DFT results

With PET-OMat-S (machine-learned potential), we obtain for V4InAlC2 [P-6m2] a C44 of 120.9 GPa, a Poisson's ratio (Hill) of 0.205, a longitudinal sound velocity vl (polycrystalline) of 7.052 km/s, a transverse wave speed cT in a polycrystalline solid of 4.297 km/s and a θD^el of 604.7 K.

Calculations on Hg2Zn3S4Se [I-4m2] with PET-MAD-S 1.6 (machine-learned potential) yield a C44 of 29.71 GPa, a Poisson's ratio (Hill) of 0.343, a longitudinal sound velocity vl (polycrystalline) of 3.978 km/s, a transverse wave speed cT in a polycrystalline solid of 1.942 km/s and a θD^el of 229.6 K.

Calculations on Cd₅Hg₂S₄Se₃ [R3m, rhombohedral] with PET-OMAD-S (machine-learned potential) yield a C44 of 12.68 GPa, a Poisson's ratio (Hill) of 0.377, a longitudinal sound velocity vl (polycrystalline) of 3.538 km/s, a transverse wave speed cT in a polycrystalline solid of 1.573 km/s and a θD^el of 177.6 K.

Calculations on YScCO [R-3m] with SevenNet-0 (machine-learned potential) yield a C44 of 49.60 GPa, a Poisson's ratio (Hill) of 0.321, a longitudinal sound velocity vl (polycrystalline) of 7.035 km/s, a transverse wave speed cT in a polycrystalline solid of 3.609 km/s and a θD^el of 481.7 K.

With EAM (force field), we obtain for Al₅CoCu [R3m, rhombohedral] (remark: doubtful: it relaxed to a cell whose proportions differ from the given one's by over 8%) a C44 of 34.63 GPa, a Poisson's ratio (Hill) of 0.321, a longitudinal sound velocity vl (polycrystalline) of 5.921 km/s, a transverse wave speed cT in a polycrystalline solid of 3.041 km/s and a θD^el of 409.8 K.

Calculations on BiCu₂NdO₂Se₂ [P4mm, tetragonal] with MACE-MPA-0 (machine-learned potential) yield a C44 of 20.44 GPa, a Poisson's ratio (Hill) of 0.334, a longitudinal sound velocity vl (polycrystalline) of 3.865 km/s, a transverse wave speed cT in a polycrystalline solid of 1.931 km/s and a θD^el of 246.7 K.

With MACE-MPA-0 (machine-learned potential), we obtain for C₂CdMgO₆ [R-3, rhombohedral] (on the lattice of MgFeC2O6) a C44 of 49.66 GPa, a Poisson's ratio (Hill) of 0.336, a longitudinal sound velocity vl (polycrystalline) of 7.123 km/s, a transverse wave speed cT in a polycrystalline solid of 3.537 km/s and a θD^el of 550.6 K.

With rigid-ion Morse (force field), we obtain for GeO₇Sr₃Ti [I4mm, tetragonal] a C44 of 64.47 GPa, a Poisson's ratio (Hill) of 0.289, a longitudinal sound velocity vl (polycrystalline) of 6.618 km/s, a transverse wave speed cT in a polycrystalline solid of 3.603 km/s and a θD^el of 512.3 K.

Calculations on Sr3LaAg4 [R-3m] with PET-OMAD-S (machine-learned potential) yield a C44 of 15.60 GPa, a Poisson's ratio (Hill) of 0.300, a longitudinal sound velocity vl (polycrystalline) of 3.070 km/s, a transverse wave speed cT in a polycrystalline solid of 1.640 km/s and a θD^el of 179.8 K.

Calculations on Cr₄Mo₂V [R-3m, rhombohedral] with MACE-MPA-0 (machine-learned potential) yield a C44 of 123.3 GPa, a Poisson's ratio (Hill) of 0.346, a longitudinal sound velocity vl (polycrystalline) of 7.072 km/s, a transverse wave speed cT in a polycrystalline solid of 3.432 km/s and a θD^el of 485.2 K.

Calculations on Hg₃Ni₂Zr [P6/mmm, hexagonal] with PET-OMat-S (machine-learned potential) yield a C44 of 46.02 GPa, a Poisson's ratio (Hill) of 0.378, a longitudinal sound velocity vl (polycrystalline) of 3.563 km/s, a transverse wave speed cT in a polycrystalline solid of 1.579 km/s and a θD^el of 199.2 K.

Calculations on Cl₂I₂K₂Mg [I4/mmm, tetragonal] (at 1.5 GPa) with MACE-MPA-0 (machine-learned potential) yield a C44 of 7.73 GPa, a Poisson's ratio (Hill) of 0.309, a longitudinal sound velocity vl (polycrystalline) of 3.550 km/s, a transverse wave speed cT in a polycrystalline solid of 1.867 km/s and a θD^el of 197.7 K.

With DFT-PBEsol, we obtain for CrNaSe₂ [P-3m1, trigonal] a C44 of 26.19 GPa, a max. atomic spin moment ms of 2.955 Bohr magnetons, a MAE (positive for easy axis) of 0.007 meV atom⁻¹, a Ku of 0.055 MJ/m³, an orbital magnetic moment μL of the most magnetic species of 0.004 Bohr magnetons and a Poisson's ratio (Hill) of 0.257. Experiment gives CrNaSe2 (R-3m) an ordered moment of 2.3 μB (for Cr, neutron diffraction).

With PET-MAD-S 1.6 (machine-learned potential), we obtain for Ti6Ge2Ta [P-62m] a C44 of 73.06 GPa, a Poisson's ratio (Hill) of 0.301, a longitudinal sound velocity vl (polycrystalline) of 5.360 km/s, a transverse wave speed cT in a polycrystalline solid of 2.860 km/s and a θD^el of 370.3 K.

With PET-OMat-S (machine-learned potential), we obtain for GeN₈Si₄Sn [I-4, tetragonal] a C44 of 153.6 GPa, a Poisson's ratio (Hill) of 0.276, an empirical Vickers hardness estimate of 17.04 GPa, a longitudinal sound velocity vl (polycrystalline) of 8.992 km/s, a transverse wave speed cT in a polycrystalline solid of 5.002 km/s and a θD^el of 747.2 K.

Calculations on MgTiFe4 [F-43m] with DFT-PBEsol (remark: doubtful) yield a C44 of 105.2 GPa, a max. atomic spin moment ms of 1.543 Bohr magnetons, a MAE (positive for easy axis) of 0.000 meV atom⁻¹, a Ku of 0.000 MJ/m³, an orbital magnetic moment μL of the most magnetic species of 0.035 Bohr magnetons and a Poisson's ratio (Hill) of 0.264.

Calculations on Cd₃Mg₃Se₄Te₂ [P3m1, trigonal] with PET-OMAD-S+D3(BJ) (machine-learned potential) yield a C44 of 9.73 GPa, a Poisson's ratio (Hill) of 0.388, a longitudinal sound velocity vl (polycrystalline) of 3.619 km/s, a transverse wave speed cT in a polycrystalline solid of 1.546 km/s and a θD^el of 170.8 K.

With PET-OMAD-S (machine-learned potential), we obtain for Ag₃Al₄ [R-3m, rhombohedral] a C44 of 44.85 GPa, a Poisson's ratio (Hill) of 0.322, a longitudinal sound velocity vl (polycrystalline) of 4.829 km/s, a transverse wave speed cT in a polycrystalline solid of 2.476 km/s and a θD^el of 326.1 K.

Calculations on Ga₂MoW₂ [P4/mbm, tetragonal] with PET-OMAD-S (machine-learned potential) yield a C44 of 147.1 GPa, a Poisson's ratio (Hill) of 0.305, a longitudinal sound velocity vl (polycrystalline) of 5.204 km/s, a transverse wave speed cT in a polycrystalline solid of 2.757 km/s and a θD^el of 372.8 K.

Calculations on Co₇Zr [P-6m2, hexagonal] with MACE-MPA-0 (machine-learned potential) yield a C44 of 50.40 GPa, a Poisson's ratio (Hill) of 0.364, a longitudinal sound velocity vl (polycrystalline) of 5.470 km/s, a transverse wave speed cT in a polycrystalline solid of 2.527 km/s and a θD^el of 369.4 K.

With MACE-MPA-0 (machine-learned potential), we obtain for GaGeMn₆ [P-6m2, hexagonal] a C44 of 47.84 GPa, a Poisson's ratio (Hill) of 0.226, a longitudinal sound velocity vl (polycrystalline) of 4.603 km/s, a transverse wave speed cT in a polycrystalline solid of 2.738 km/s and a θD^el of 392.5 K.

With MACE-MPA-0 (machine-learned potential), we obtain for Pt5Cu [P-62m] a C44 of 28.93 GPa, a Poisson's ratio (Hill) of 0.395, a longitudinal sound velocity vl (polycrystalline) of 3.792 km/s, a transverse wave speed cT in a polycrystalline solid of 1.582 km/s and a θD^el of 215.1 K.

With rVV10, we obtain for Hf₂Se₁₀V₂W [P-3m1, trigonal] a C44 of 14.80 GPa and a Poisson's ratio (Hill) of 0.255.

With PET-OMat-S (machine-learned potential), we obtain for Ag₅Mg₄Ti [P4/mmm, tetragonal] (remark: doubtful: it relaxed to a cell whose proportions differ from the given one's by over 8%) a C44 of 49.78 GPa, a Poisson's ratio (Hill) of 0.316, a longitudinal sound velocity vl (polycrystalline) of 4.168 km/s, a transverse wave speed cT in a polycrystalline solid of 2.164 km/s and a θD^el of 273.5 K.

Calculations on Al₇Ni₃Pt₂Rh₂ [P4/mmm, tetragonal] with MACE-MPA-0 (machine-learned potential) yield a C44 of 98.43 GPa, a Poisson's ratio (Hill) of 0.358, a longitudinal sound velocity vl (polycrystalline) of 5.535 km/s, a transverse wave speed cT in a polycrystalline solid of 2.604 km/s and a θD^el of 369.3 K.

Calculations on BiCd₂O₆Sb [R-3, rhombohedral] with PET-OMat-S (machine-learned potential) yield a C44 of 55.13 GPa, a Poisson's ratio (Hill) of 0.303, a longitudinal sound velocity vl (polycrystalline) of 5.112 km/s, a transverse wave speed cT in a polycrystalline solid of 2.718 km/s and a θD^el of 368.9 K.

With PBEsol+D3(BJ), we obtain for FK₃Te [Pm-3m, cubic] a C44 of 15.89 GPa, a Poisson's ratio (Hill) of 0.225, a longitudinal sound velocity vl (polycrystalline) of 3.943 km/s, a transverse wave speed cT in a polycrystalline solid of 2.350 km/s and a θD^el of 259.4 K.

Calculations on H₆Sr₂Zn [I4/mmm, tetragonal] with PET-MAD-S 1.6 (machine-learned potential) yield a C44 of 33.98 GPa, a Poisson's ratio (Hill) of 0.230, a longitudinal sound velocity vl (polycrystalline) of 4.455 km/s, a transverse wave speed cT in a polycrystalline solid of 2.637 km/s and a θD^el of 381.9 K.

Calculations on Al₅As₂Sb₃ [R3m, rhombohedral] with PET-MAD-S 1.6 (machine-learned potential) yield a C44 of 29.10 GPa, a Poisson's ratio (Hill) of 0.266, an empirical Vickers hardness estimate of 4.708 GPa, a longitudinal sound velocity vl (polycrystalline) of 4.929 km/s, a transverse wave speed cT in a polycrystalline solid of 2.784 km/s and a θD^el of 307.9 K.

Calculations on Ag₄CoCu₄ [I4/mmm, tetragonal] with PET-OMat-S (machine-learned potential) (remark: not the ground state) yield a C44 of 55.09 GPa, a Poisson's ratio (Hill) of 0.385, a longitudinal sound velocity vl (polycrystalline) of 3.923 km/s, a transverse wave speed cT in a polycrystalline solid of 1.694 km/s and a θD^el of 233.8 K.

Calculations on LaNaO₆Ru₂ [P4/mmm, tetragonal] with SevenNet-l3i5 (machine-learned potential) yield a C44 of 30.20 GPa, a Poisson's ratio (Hill) of 0.377, a longitudinal sound velocity vl (polycrystalline) of 6.101 km/s, a transverse wave speed cT in a polycrystalline solid of 2.708 km/s and a θD^el of 392.8 K.

With PET-OMat-S (machine-learned potential), we obtain for CoPd₃ [P4/nmm, tetragonal] (on the lattice of CoNi3) a C44 of 264.1 GPa, a Poisson's ratio (Hill) of 0.371, a longitudinal sound velocity vl (polycrystalline) of 7.833 km/s, a transverse wave speed cT in a polycrystalline solid of 3.547 km/s and a θD^el of 538.9 K.